First-principles data

| Compound | Space group | Method | Pugh's ratio B/G | Longitudinal sound velocity vL [km s⁻¹] | Shear sound velocity [km s⁻¹] | Average acoustic velocity [km s⁻¹] | ΘD [K] | Minimum lattice thermal conductivity [W m⁻¹ K⁻¹] |
|---|---|---|---|---|---|---|---|---|
| LaY2TaO7 | Cmcm | r²SCAN | 1.80 | 6.59 | 3.73 | 4.14 | 515 | 1.4 |